Computed values

With DFT (r2SCAN), we obtain for an O atom (bonded to 3 In and 1 Ga; 3.33 Å from the defect) at interstitial H (charge +1; as a hydroxyl; nearest metals Ga at 2.4 Å, In at 2.6 Å, Zn at 2.6 Å, Ga at 2.8 Å and In at 3.1 Å) in amorphous 3:2:1 indium-gallium-zinc oxide (remark: not checked against measurements; a learned potential made the glass; without the cell's charged background, about 0.2 eV higher per unit of positive charge; with the core hole its sign may differ) an initial-state O 1s binding energy relative to the average for oxygen in the defect-free film of 0.31 eV and an initial-state chemical shift of the O 1s XPS binding energy from the same atom's defect-free value of 0.12 eV.
With DFT (r2SCAN), we obtain for an O atom (bonded to 1 In and 3 Zn; 2.62 Å from the defect) at an O vacancy holding two H (charge +2; as one H on metal and a hydroxyl; the missing O was bonded to 1 Ga and 3 Zn; nearest metals Ga at 1.7 Å, Zn at 2.1 Å, Zn at 2.2 Å, Zn at 2.7 Å and Ga at 3.0 Å) in amorphous 1:3:2 indium-gallium-zinc oxide (remark: not checked against measurements; a learned potential made the glass; includes a lasting rearrangement of the glass; without the cell's charged background, about 0.2 eV higher per unit of positive charge; with the core hole its sign may differ) an initial-state O 1s binding energy relative to the average for oxygen in the defect-free film of -0.08 eV and an initial-state chemical shift of the O 1s XPS binding energy from the same atom's defect-free value of 0.64 eV.
Calculations on an O atom (bonded to 1 In and 3 Zn; 2.90 Å from the defect) at an O vacancy (charge 0; the missing O was bonded to 2 In and 2 Zn; nearest metals Zn at 1.7 Å, In at 1.8 Å, In at 2.1 Å, Zn at 2.9 Å and Zn at 3.5 Å) in indium zinc oxide (amorphous, 1 In per 2 Zn) with DFT (r2SCAN) (remark: not checked against measurements; a learned potential made the glass; it may ionize in a larger cell; with the core hole its sign may differ) yield an initial-state O 1s binding energy relative to the average for oxygen in the defect-free film of 0.03 eV and an initial-state chemical shift of the O 1s XPS binding energy from the same atom's defect-free value of -0.05 eV.
Calculations on an O atom (bonded to 1 Ga and 2 Zn; 3.66 Å from the defect) at interstitial H (charge -1; as a hydroxyl; nearest metals Ga at 2.5 Å, Zn at 2.7 Å, In at 2.8 Å, Ga at 3.4 Å and Zn at 3.6 Å) in amorphous 1:1:4 indium-gallium-zinc oxide with DFT (r2SCAN) (remark: not checked against measurements; a learned potential made the glass; metals trap two of the electrons, and in HSE06 such forms are almost never as stable as charge +1; includes a lasting rearrangement of the glass; without the cell's charged background, about 0.2 eV higher per unit of positive charge; with the core hole its sign may differ) yield an initial-state O 1s binding energy relative to the average for oxygen in the defect-free film of -0.18 eV and an initial-state chemical shift of the O 1s XPS binding energy from the same atom's defect-free value of 0.08 eV.
With DFT (r2SCAN), we obtain for an O atom (bonded to 4 In; 3.59 Å from the defect) at an O vacancy (charge +2; the missing O was bonded to 3 In; nearest metals In at 2.6 Å, In at 2.6 Å, In at 2.7 Å, In at 3.1 Å and In at 3.5 Å) in amorphous 3:1:1 indium-gallium-zinc oxide (remark: not checked against measurements; a learned potential made the glass; without the cell's charged background, about 0.2 eV higher per unit of positive charge; with the core hole its sign may differ) an initial-state O 1s binding energy relative to the average for oxygen in the defect-free film of 0.66 eV and an initial-state chemical shift of the O 1s XPS binding energy from the same atom's defect-free value of 0.13 eV.
With DFT (r2SCAN), we obtain for an O atom (bonded to 2 In and 2 Zn; 3.37 Å from the defect) at an O vacancy holding one H (charge +1; as H on metal; the missing O was bonded to 1 In and 3 Zn; nearest metals Zn at 1.9 Å, Zn at 2.0 Å, Zn at 2.1 Å, Zn at 2.7 Å and In at 3.0 Å) in amorphous In-Zn oxide (In:Zn = 1:1) (remark: not checked against measurements; a learned potential made the glass; includes a lasting rearrangement of the glass; without the cell's charged background, about 0.2 eV higher per unit of positive charge; with the core hole its sign may differ) an initial-state O 1s binding energy relative to the average for oxygen in the defect-free film of 0.01 eV and an initial-state chemical shift of the O 1s XPS binding energy from the same atom's defect-free value of -0.03 eV.
Calculations on an O atom (of a hydroxyl; neighbours In at 2.27 Å (which has 6 O), In at 2.33 Å (6 O); H at 0.978 Å; 0.98 Å from the defect) at interstitial H (charge +1; as a hydroxyl; nearest metals In at 2.6 Å, In at 2.8 Å, In at 2.9 Å, In at 3.2 Å and In at 3.3 Å) in amorphous In2O3 with DFT (r2SCAN) (remark: not checked against measurements; a learned potential made the glass; without the cell's charged background, about 0.2 eV higher per unit of positive charge; with the core hole its sign may differ) yield an initial-state O 1s binding energy relative to the average for oxygen in the defect-free film of 0.83 eV and an initial-state chemical shift of the O 1s XPS binding energy from the same atom's defect-free value of 1.28 eV.
Calculations on an O atom (bonded to 2 Ga and 1 Zn; to 2 Ga and 2 Zn without the defect; 3.36 Å from the defect) at an O vacancy (charge +2; the missing O was bonded to 1 In and 3 Zn; nearest metals Zn at 2.2 Å, In at 2.4 Å, Zn at 2.8 Å, Ga at 3.0 Å and Zn at 3.0 Å) in amorphous 1:3:6 indium-gallium-zinc oxide with DFT (r2SCAN) (remark: not checked against measurements; a learned potential made the glass; without the cell's charged background, about 0.2 eV higher per unit of positive charge; with the core hole its sign may differ) yield an initial-state O 1s binding energy relative to the average for oxygen in the defect-free film of 0.01 eV and an initial-state chemical shift of the O 1s XPS binding energy from the same atom's defect-free value of -0.51 eV.
Calculations on an O atom (bonded to 2 Ga and 2 Zn; to 2 Ga and 1 Zn without the defect; 3.42 Å from the defect) at an O vacancy holding two H (charge +2; as one H on metal and a hydroxyl; the missing O was bonded to 2 Ga and 2 Zn; nearest metals Ga at 1.8 Å, Zn at 2.2 Å, Ga at 2.3 Å, Zn at 2.5 Å and Ga at 3.2 Å) in amorphous Ga-Zn oxide (Ga:Zn = 5:1) with DFT (r2SCAN) (remark: not checked against measurements; a learned potential made the glass; without the cell's charged background, about 0.2 eV higher per unit of positive charge; with the core hole its sign may differ) yield an initial-state O 1s binding energy relative to the average for oxygen in the defect-free film of -0.32 eV and an initial-state chemical shift of the O 1s XPS binding energy from the same atom's defect-free value of 0.02 eV.
Calculations on an O atom (bonded to 2 Ga and 1 Zn; 3.34 Å from the defect) at an O vacancy (charge 0; the missing O was bonded to 1 Ga and 3 Zn; nearest metals Zn at 1.7 Å, Ga at 1.8 Å, Zn at 2.2 Å, Zn at 3.3 Å and Zn at 3.5 Å) in InGaZnO4 (amorphous, low density, 5.53 g/cm³) with DFT (r2SCAN) (remark: not checked against measurements; a learned potential made the glass; with the core hole its sign may differ) yield an initial-state O 1s binding energy relative to the average for oxygen in the defect-free film of -0.01 eV and an initial-state chemical shift of the O 1s XPS binding energy from the same atom's defect-free value of -0.14 eV.
With DFT (r2SCAN), we obtain for an O atom (bonded to 3 In and 1 Zn; 3.05 Å from the defect) at interstitial H (charge -1; as H on metal; nearest metals Zn at 1.7 Å, Zn at 1.7 Å, In at 3.0 Å, In at 3.2 Å and Ga at 3.3 Å) in amorphous In-Ga-Zn oxide (In:Ga:Zn = 3:1:2) (remark: not checked against measurements; a learned potential made the glass; the structure isn't a minimum in HSE06; usually not the lowest form at this charge; includes a lasting rearrangement of the glass; without the cell's charged background, about 0.2 eV higher per unit of positive charge; with the core hole its sign may differ) an initial-state O 1s binding energy relative to the average for oxygen in the defect-free film of -0.14 eV and an initial-state chemical shift of the O 1s XPS binding energy from the same atom's defect-free value of -0.10 eV.
With DFT (r2SCAN), we obtain for an O atom (bonded to 3 In; 3.16 Å from the defect) at an O vacancy (charge 0; the missing O was bonded to 2 In and 2 Zn; nearest metals In at 1.4 Å, Zn at 2.2 Å, Zn at 2.6 Å, Zn at 2.6 Å and In at 2.7 Å) in amorphous 5:1:6 indium-gallium-zinc oxide (remark: not checked against measurements; a learned potential made the glass; with the core hole its sign may differ) an initial-state O 1s binding energy relative to the average for oxygen in the defect-free film of -0.33 eV and an initial-state chemical shift of the O 1s XPS binding energy from the same atom's defect-free value of -0.31 eV.
Calculations on an O atom (bonded to 3 Ga; 2.50 Å from the defect) at an O vacancy holding one H (charge +1; as H on metal; the missing O was bonded to 1 In and 2 Ga; nearest metals Ga at 1.8 Å, In at 2.0 Å, Ga at 2.7 Å, Ga at 3.0 Å and In at 3.2 Å) in indium gallium oxide (amorphous, 1 In per 1 Ga) with DFT (r2SCAN) (remark: not checked against measurements; a learned potential made the glass; without the cell's charged background, about 0.2 eV higher per unit of positive charge; with the core hole its sign may differ) yield an initial-state O 1s binding energy relative to the average for oxygen in the defect-free film of -0.09 eV and an initial-state chemical shift of the O 1s XPS binding energy from the same atom's defect-free value of 0.15 eV.
Calculations on an O atom (bonded to 5 In; 2.93 Å from the defect) at interstitial H (charge -1; as a hydroxyl; nearest metals In at 2.6 Å, In at 2.7 Å, In at 2.8 Å, In at 2.9 Å and In at 2.9 Å) in indium zinc oxide (amorphous, 5 In per 1 Zn) with DFT (r2SCAN) (remark: not checked against measurements; a learned potential made the glass; it may ionize in a larger cell; metals trap two of the electrons, and in HSE06 such forms are almost never as stable as charge +1; includes a lasting rearrangement of the glass; without the cell's charged background, about 0.2 eV higher per unit of positive charge; with the core hole its sign may differ) yield an initial-state O 1s binding energy relative to the average for oxygen in the defect-free film of 0.01 eV and an initial-state chemical shift of the O 1s XPS binding energy from the same atom's defect-free value of 0.00 eV.
Calculations on an O atom (neighbours Zn at 2.02 Å (which has 3 O), Zn at 2.10 Å (4 O), Zn at 2.11 Å (5 O), In at 2.17 Å (5 O); 2.53 Å from the defect) at an O vacancy holding two H (charge 0; as two H on metals; the missing O was bonded to 1 In and 3 Zn; nearest metals Zn at 2.1 Å, Zn at 2.1 Å, Zn at 2.3 Å, In at 2.3 Å and Zn at 3.2 Å) in amorphous In-Zn oxide (In:Zn = 1:3) with DFT (r2SCAN) (remark: not checked against measurements; a learned potential made the glass; with the core hole its sign may differ) yield an initial-state O 1s binding energy relative to the average for oxygen in the defect-free film of -0.21 eV and an initial-state chemical shift of the O 1s XPS binding energy from the same atom's defect-free value of 0.32 eV.
Calculations on an O atom (bonded to 4 In; 2.86 Å from the defect) at interstitial H (charge +1; as a hydroxyl; nearest metals Ga at 2.3 Å, In at 2.6 Å, In at 2.8 Å, In at 3.0 Å and In at 3.0 Å) in amorphous In-Ga oxide (In:Ga = 3:1) with DFT (r2SCAN) (remark: not checked against measurements; a learned potential made the glass; without the cell's charged background, about 0.2 eV higher per unit of positive charge; with the core hole its sign may differ) yield an initial-state O 1s binding energy relative to the average for oxygen in the defect-free film of -0.06 eV and an initial-state chemical shift of the O 1s XPS binding energy from the same atom's defect-free value of 0.10 eV.
Calculations on an O atom (bonded to 3 Ga; to 2 Ga without the defect; 2.63 Å from the defect) at interstitial H (charge -1; as H on metal; nearest metals Ga at 1.6 Å, Ga at 2.4 Å, Ga at 2.6 Å, Ga at 2.9 Å and Ga at 2.9 Å) in amorphous Ga2O3 with DFT (r2SCAN) (remark: not checked against measurements; a learned potential made the glass; the structure isn't a minimum in HSE06; usually not the lowest form at this charge; without the cell's charged background, about 0.2 eV higher per unit of positive charge; with the core hole its sign may differ) yield an initial-state O 1s binding energy relative to the average for oxygen in the defect-free film of -0.42 eV and an initial-state chemical shift of the O 1s XPS binding energy from the same atom's defect-free value of 0.22 eV.
Calculations on an O atom (bonded to 3 In and 1 Ga; 3.23 Å from the defect) at an O vacancy holding one H (charge +1; as H on metal; the missing O was bonded to 3 In and 1 Zn; nearest metals In at 2.0 Å, In at 2.2 Å, Zn at 2.3 Å, In at 2.4 Å and Zn at 3.2 Å) in amorphous In-Ga-Zn oxide (In:Ga:Zn = 4:1:1) with DFT (r2SCAN) (remark: not checked against measurements; a learned potential made the glass; without the cell's charged background, about 0.2 eV higher per unit of positive charge; with the core hole its sign may differ) yield an initial-state O 1s binding energy relative to the average for oxygen in the defect-free film of 0.24 eV and an initial-state chemical shift of the O 1s XPS binding energy from the same atom's defect-free value of 0.06 eV.
Calculations on an O atom (bonded to 1 In, 1 Ga and 2 Zn; 3.83 Å from the defect) at interstitial H (charge +1; as a hydroxyl; nearest metals Zn at 2.4 Å, In at 2.5 Å, Zn at 2.5 Å, In at 2.6 Å and In at 2.6 Å) in amorphous In-Ga-Zn oxide (In:Ga:Zn = 4:2:3) with DFT (r2SCAN) (remark: not checked against measurements; a learned potential made the glass; without the cell's charged background, about 0.2 eV higher per unit of positive charge; with the core hole its sign may differ) yield an initial-state O 1s binding energy relative to the average for oxygen in the defect-free film of 0.46 eV and an initial-state chemical shift of the O 1s XPS binding energy from the same atom's defect-free value of 0.08 eV.
With DFT (r2SCAN), we obtain for an O atom (bonded to 1 In and 2 Ga; 3.86 Å from the defect) at interstitial H (charge -1; as H on metal; nearest metals Ga at 1.6 Å, Ga at 2.5 Å, In at 2.7 Å, Ga at 2.9 Å and Ga at 3.4 Å) in amorphous In-Ga-Zn oxide (In:Ga:Zn = 1:4:1) (remark: not checked against measurements; a learned potential made the glass; usually not the lowest form at this charge; without the cell's charged background, about 0.2 eV higher per unit of positive charge; with the core hole its sign may differ) an initial-state O 1s binding energy relative to the average for oxygen in the defect-free film of 0.18 eV and an initial-state chemical shift of the O 1s XPS binding energy from the same atom's defect-free value of -0.09 eV.
Calculations on an O atom (bonded to 3 In and 1 Ga; 3.43 Å from the defect) at an O vacancy (charge 0; the missing O was bonded to 2 In, 1 Ga and 1 Zn; nearest metals Ga at 1.7 Å, Zn at 1.7 Å, In at 2.5 Å, In at 3.0 Å and Ga at 3.5 Å) in amorphous 5:1:3 indium-gallium-zinc oxide with DFT (r2SCAN) (remark: not checked against measurements; a learned potential made the glass; with the core hole its sign may differ) yield an initial-state O 1s binding energy relative to the average for oxygen in the defect-free film of 0.05 eV and an initial-state chemical shift of the O 1s XPS binding energy from the same atom's defect-free value of -0.36 eV.
Calculations on an O atom (neighbours Ga at 1.87 Å (which has 5 O), Ga at 1.87 Å (4 O), In at 2.14 Å (6 O); 2.33 Å from the defect) at interstitial H (charge -1; as H on metal; nearest metals In at 1.8 Å, Ga at 1.8 Å, Zn at 2.8 Å, Ga at 3.0 Å and In at 3.1 Å) in amorphous 2:3:1 indium-gallium-zinc oxide with DFT (r2SCAN) (remark: not checked against measurements; a learned potential made the glass; usually not the lowest form at this charge; without the cell's charged background, about 0.2 eV higher per unit of positive charge; with the core hole its sign may differ) yield an initial-state O 1s binding energy relative to the average for oxygen in the defect-free film of -0.57 eV and an initial-state chemical shift of the O 1s XPS binding energy from the same atom's defect-free value of -0.64 eV.
With DFT (r2SCAN), we obtain for an O atom (bonded to 2 In and 2 Zn; 3.90 Å from the defect) at an O vacancy holding two H (charge +2; as one H on metal and a hydroxyl; the missing O was bonded to 3 In and 1 Zn; nearest metals Zn at 1.9 Å, In at 2.0 Å, In at 2.3 Å, In at 2.9 Å and Zn at 3.7 Å) in amorphous 1:1:2 indium-gallium-zinc oxide (remark: not checked against measurements; a learned potential made the glass; without the cell's charged background, about 0.2 eV higher per unit of positive charge; with the core hole its sign may differ) an initial-state O 1s binding energy relative to the average for oxygen in the defect-free film of 0.50 eV and an initial-state chemical shift of the O 1s XPS binding energy from the same atom's defect-free value of 0.07 eV.
With DFT (r2SCAN), we obtain for an O atom (bonded to 2 In and 1 Zn; to 2 In, 1 Ga and 1 Zn without the defect; 3.72 Å from the defect) at interstitial H (charge -1; as a hydroxyl; nearest metals In at 2.6 Å, In at 2.6 Å, Zn at 2.7 Å, Zn at 2.8 Å and Zn at 3.0 Å) in amorphous In-Ga-Zn oxide (In:Ga:Zn = 2:1:2) (remark: not checked against measurements; a learned potential made the glass; it may ionize in a larger cell; metals trap two of the electrons, and in HSE06 such forms are almost never as stable as charge +1; includes a lasting rearrangement of the glass; without the cell's charged background, about 0.2 eV higher per unit of positive charge; with the core hole its sign may differ) an initial-state O 1s binding energy relative to the average for oxygen in the defect-free film of -0.56 eV and an initial-state chemical shift of the O 1s XPS binding energy from the same atom's defect-free value of -1.02 eV.